Computed values

crystal & space group & system & functional & remark & result \\
\hline
hexagonal GaN & - & Zn(Ga)-Vac(N) associate, in the q = +2 charge state & r²SCAN & - & mean Bader charge on 3 N atoms at 2.4 Å from the defect centre -1.58 e; mean Bader charge on 2 Ga atoms at 2.9 Å from the defect centre 1.48 e; Ga Bader charge (one atom, 3.0 Å from the defect center) 1.51 e; mean Bader charge on 3 N atoms at 3.4 Å from the defect centre -1.59 e; mean Bader charge on 2 Ga atoms at 3.7 Å from the defect centre 1.62 e; mean Bader charge on 2 Ga atoms at 3.9 Å from the defect centre 1.61 e \\
gas-phase reaction MoHCp(CO)3 → MoH(CO)3 + Cp & - & - & a collision-limit estimate on r2SCAN-D4//PBE0-D3(BJ) with Lindemann falloff & not checked against measurements & log10 of the upper-bound first-order rate constant (s⁻¹) at 300 °C under 100 Pa of N2 -21.6 \\
noncentrosymmetric orthorhombic Pca2₁ polymorph of HfO2 & - & epitaxial constraint: polar phase (111), biaxial strain -1%, orientation chosen by lowest energy for this phase & r2SCAN+rVV10 & not checked against measurements & shortest pseudocubic lattice parameter 4.999 angstrom; intermediate-length cell edge in the pseudocubic setting 5.027 angstrom; pseudocubic long-axis length 5.207 angstrom \\
zinc blende Al0.83Sc0.17N with Gd on 4.17% of the cation sites & - & stress-free, one quasi-random Al38Sc8Gd2N48 cell & r2SCAN+rVV10 & - & V per cation 22.59 Å^3 \\
Sr-site-substituted SrTiO3 in the perovskite structure (3 Ba per 4 f.u.) & - & lowest arrangement found, (001) film at +3% biaxial strain, space group Pmm2, pseudocubic axes a ≤ b, single domain at 0 K and fixed strain & r2SCAN+rVV10 with PBEsol's Born charges and ε∞ & this method missed its lab check; for one orientation of the dopants; the cell is polar, so this may be a frozen ferroelectric's response; omits the quantum motion that keeps real SrTiO3 non-polar & mean zero-frequency dielectric permittivity ε(0) 42.6; static εr perpendicular to the film surface 69.9; static dielectric tensor component εaa 28.9; static dielectric constant along b 28.9; static permittivity εc 69.9 \\
amorphous InGaZnO4 (cooled at 3 K/ps) & - & O atom (bonded to 2 In and 1 Ga; 2.68 Å from the defect) at interstitial H (charge -1; as a hydroxyl; nearest metals Ga at 2.4 Å, Zn at 2.6 Å, Ga at 2.6 Å, In at 2.7 Å and In at 2.9 Å) & LAK on r2SCAN geometries & such values missed their lab check; a learned potential made the glass; metals trap two of the electrons, and in HSE06 such forms are almost never as stable as charge +1; includes a lasting rearrangement of the glass & ¹⁷O quadrupole coupling constant (C_Q) 4.96 MHz \\
Si(NCO)4 adsorbate on the (101) surface of α-cristobalite SiO2 with a single silanol coverage of 4.9 per nm² & - & adsorbed without dissociation, 0.61/nm² & HSE06-D3//r2SCAN+rVV10 & the same calculation in r2SCAN+rVV10 missed its lab check & adsorption energy E_ads (negative = exothermic) -0.95 eV \\
the reaction Ir(C2H4)2* → Ir(C2H4)* + C2H4* on Ir(111) & - & - & RPBE//rev-vdW-DF2 & this method puts whole depositions too far uphill & ΔE of reaction with adsorbates at infinite separation -0.31 eV \\
scission of surface-bound CHCCH into surface-bound CHC and CH on W(110) & - & - & non-spin-polarized r2SCAN+rVV10//rev-vdW-DF2 in VASP & the same calculation in rev-vdW-DF2 missed its lab check; these minima needn't be the lowest & forward activation energy from the local minimum immediately preceding the transition state 0.358 eV; ETS − E(local minimum just after the TS) 1.042 eV \\
otherwise hydrogen-covered (0001) face of 4H-SiC with bilayer steps & - & reaction C2H4(g) → C2H4* (addition to dangling bonds; one C atom bonds to each site) at an atom of a step's edge and a top atom bonded to it (bare C and bare Si), A = 2.62 nm² per surface cell & r2SCAN+rVV10 & - & zero-point correction to E_ads before reaction 0.08 eV; change in zero-point energy from the separated reactants to the product 0.16 eV \\
Ga2O3 in the amorphous state & - & Ga atom (neighbours O at 1.85, 1.86 and 1.90 Å; nearest metal Ga at 2.87 Å; 1.68 Å from the defect) with the most spin in its sphere at an O vacancy (charge +1; the missing O was bonded to 3 Ga; nearest metals Ga at 1.7 Å, Ga at 2.0 Å, Ga at 2.3 Å, Ga at 3.1 Å and Ga at 3.6 Å) & r²SCAN & a learned potential made the glass; this form is never the stable one in HSE06 & s-channel spin population in the atom's projector augmented-wave sphere 0.100 electrons; p spin population ρp inside the atom's PAW sphere 0.099 electrons; l = 2 spin population in the atom's PAW augmentation sphere 0.015 electrons \\
the gas-phase dissociation APTES⁺ → CH3CH2OSi(CH2CH2)(OCH2CH3)2 + CH2NH2⁺ & - & parent molecule: (3-aminopropyl)triethoxysilane & ωB97M-V//ωB97X-D3(BJ) & not checked against measurements & energy of dissociation at 0 K 1.75 eV \\
orthorhombic TiSi & Pnma & (011) face, outer planes as cut: Ti2/Si2/Si2/Ti2 at depths of 0.0/0.8/1.4/2.2 Å, axes: 6.5 × 3.6 × 5.0 Å & optB88-vdW//rev-vdW-DF2 & not checked against measurements & surface energy 2.19 J/m² \\
adsorption structure of SF4 on unterminated cubic TaN(100), distorted & - & coverage 0.65 per nm², reacted: split into S (on Ta) and 4 × F (on Ta), 4 S-F bonds opened & r2SCAN+rVV10 & the thin slab distorts; the surface is metastable, as it has a lower form & summed Bader charge over the original adsorbate atoms -3.42 e; work function shift upon adsorption 1.36 eV \\
polar Pca2₁ HfO2 containing Nd on 6.25% of cation sites together with compensating O-site vacancies on 1.56% of O sites & - & (111) film, equibiaxial strain -2%, one SQS realization, cell contents Hf30Nd2O63 & r2SCAN+rVV10 & - & calculated density 10.431 g/cm^3; effective polar phonon wavenumber 307 cm^-1 \\
Mo(NMe2)4 adsorbed on hydroxylated α-Al2O3(0001), with 15.3 bridging OH per nm² & - & adsorbed without dissociation, 0.73/nm² & rev-vdW-DF2//r2SCAN+rVV10 & not checked against measurements & adsorption energy E_ads (negative = exothermic) -0.67 eV \\
hydroxylated (0001) surface of wurtzite-type ZnO, bearing 5.6 bridging OH groups per square nanometre & - & reaction O-GaEt2* + H2O → O-GaEt(OH)* + C2H6 (co-reactant's ligand exchange; following O-H* + GaEt3 → O-GaEt2* + C2H6; the grafted Ga is bonded to one O and one OH of the surface), A = 1.08 nm² per surface cell & r2SCAN+rVV10 & the polar slab has an unscreened field; the saddle covers only a later part of the step & q_Bader of the reacting Ga atom at the TS 1.63 e; q_Bader of the reacting C atom at the TS -0.39 e \\
Sc-doped wurtzite GaN with Sc on 16.7% of cation sites & - & -1% biaxially strained (0001) film, disorder represented by a single Ga40Sc8N48 SQS, concerted polarization flip through the flat-layered hexagonal structure & r2SCAN+rVV10 & not checked against measurements & polarization reversal barrier 506.9 meV per formula unit; total energy change on polarization reversal with the dopant configuration frozen 0.5 meV per formula unit \\
Cl on O's site in amorphous In-Ga-Zn oxide (In:Ga:Zn = 1:3:2) & - & - & DD-PBE0 & a learned potential made the glass; not checked against measurements & standard deviation over sites of the reaction energy for filling the O vacancy from ½Cl2 (charge 0 when empty, +1 when filled, Fermi level at the CBM) 0.46 eV; standard deviation over sites of the reaction energy for filling the O vacancy from ½Cl2 (charge +2 when empty, +1 when filled, Fermi level at the CBM) 0.64 eV \\
(2×1)-reconstructed Ge(100) surface with each dimer atom capped by a single H & - & band of the rock of CH3 bonded to C (the 2nd highest in wavenumber of 4 such; 3 modes per cell) at the reacting site after the step Ge-H* + Hf(NEtMe)4 → Ge-Hf(NEtMe)3* + HNEtMe, in-plane cell area of 1.3 nm² & rev-vdW-DF2 & not checked against measurements; the product may have lower forms & IR intensity per cell with the field normal to the surface 9.0 km/mol \\
C on Si's site near the interface of nitrided SiO2 on 4H-SiC(11-20) & - & 6.8 Å into the 4H-SiC from interface 2, at a site bonded to 4 C, Fermi level at the VBM of 4H-SiC, against graphite and Si & HISS & one site in one model; not checked against measurements & formation energy of the defect with charge q = 0 4.08 eV \\
hydrolytic scission of the Si–N linkage of Si(NHSiH3)(OSiH3)(OH)-NHSiH3, a molecular model of silicon oxynitride, facilitated by H3PO4 in aqueous medium & - & extra explicit waters: 3, etchant: 1 M, mechanism: associative & LC-ωPBE-D3(BJ)/SMD//B3LYP-D4 & this method missed its lab check; ωB97M-V's Si-N barriers are far below those from measured etch rates & Gibbs energy of activation at 25 °C taken as the largest increase from the reactants or any preceding minimum 52.2 kJ mol⁻¹; base-10 logarithm of the per-bond Eyring rate in s⁻¹ at 25 °C and an etchant concentration of 1 mol L⁻¹ 3.6 \\
gas-phase reaction Sc(nPr)3 → ScH(nPr)2 + propene & - & - & PBE0-D3(BJ) & not checked against measurements & enthalpy of reaction at 298 K 116.9 kJ mol⁻¹; entropy of reaction at 298 K and 1 bar 170 J/(mol K) \\
scission of surface-bound CH2C(O)CHCCHC into surface-bound CCHCCHCO and CH2 on Rh(111) & - & - & harmonic transition-state theory on rev-vdW-DF2 & this method missed its lab check on barriers & decadic logarithm of the forward rate coefficient in s⁻¹ at 200 °C 2.5; decadic logarithm of the forward rate coefficient in s⁻¹ at 300 °C 4.4; decadic logarithm of the forward rate coefficient in s⁻¹ at 400 °C 5.8; log10 kb (s⁻¹ per site, unit coverages) at 300 °C 4.6 \\
Si(110):H (one H atop each top-layer Si atom) at an added H coverage of 6.4 per nm² & - & reaction 1/2 H2(g) → H(surface), surface area of 1.25 nm² per cell & r2SCAN+rVV10 & this method missed its lab check on metals; a rebuilt layer, which a real surface needn't reach & avg. reaction energy, zero to current coverage 0.06 eV; avg. reaction energy, initial coverage 4.8 nm⁻², final coverage as stated 0.02 eV \\
polar Pca2₁ ZrO2 containing Y on 6.25% of cation sites together with compensating O-site vacancies on 1.56% of O sites & - & biaxially strained (-3%) (001) film, single Zr30Y2O63 SQS, coherent polarization reversal, O-crossing path through Pbcm (cation planes traversed) & r2SCAN+rVV10 & not checked against measurements & polarization reversal barrier 102.5 meV per formula unit; total energy change on polarization reversal with the dopant configuration frozen 1.8 meV per formula unit; half of the polarisation reversal 2P_s along the c-axis 65.1 μC/cm² \\
4-layer stack of BN in Ab Bc Cb Ba stacking & - & site order: bottom to top, uppercase = anion & rev-vdW-DF2 with spin-orbit coupling & not checked against measurements & absolute K-point VBM position (referenced to the vacuum above) -5.762 eV; contribution of layer 1 from the bottom to the valence band maximum 100 %; contribution of layer 2 from the bottom to the valence band maximum 0.00 %; contribution of layer 3 from the bottom to the valence band maximum 0.00 %; contribution of layer 4 from the bottom to the valence band maximum 0.00 %; M-point conduction-band minimum (CBM) measured from the upper-surface vacuum level -1.633 eV \\
Ni(cyclo[CCHCHCHCH]) adsorbed on Al/Ni-terminated NiAl(110) precovered with 1.8 Ni(Cp) per nm² & - & 1.64 nm² cell & optB88-vdW//rev-vdW-DF2 & the same calculation in rev-vdW-DF2 missed its lab check on clean surfaces & formation energy w.r.t. Ni(s) + CH4(g) + H2(g) 6.25 eV \\
electron-attachment-induced cleavage of vapor-phase VOBr into neutral VBr and the atomic oxygen anion & - & - & r2SCAN-D4//ωB97X-D3(BJ) & not checked against measurements & reaction threshold energy from thermochemistry at 0 K 4.97 eV \\
substitutional Ni at the Co site 0.2 Å below the Al/Co-terminated CoAl(110) surface & - & - & BEEF-vdW on rescaled rev-vdW-DF2 geometries & the same calculation in rev-vdW-DF2 missed its lab check on pure metals & substitution energy (Ni taken from ferromagnetic solid Ni, Co returned to ferromagnetic solid Co) -0.52 eV; E_segr from a like site at 4.1 Å depth to this site (negative if exothermic) -0.49 eV \\
MoSi2 & I4/mmm & free-standing 2.96 nm thick (101) film, 30 atomic layers, both faces Si-terminated and cut 0.99 Å above the next Mo layer, 300 K, current along [1-1-1] & r²SCAN & not checked against measurements & Sharvin conductance per unit width 8.57 G₀/nm; Sharvin conductance per unit cross section GSh/A 0.224 ×10¹⁵ S/m²; ballistic conductance per unit area relative to bulk 1.66; conductivity relative to bulk at the same constant relaxation time 0.935 \\
Al7BN8 & Cm & Zn on Al's site, an ordered alloy, on the 4b site with 4 N neighbours at a mean 1.90 Å & r²SCAN & - & Bader charge on Zn for defect charge state q = +3 1.11 e; Bader charge on Zn for defect charge state q = +2 1.11 e; Bader charge on Zn for defect charge state q = -1 1.08 e \\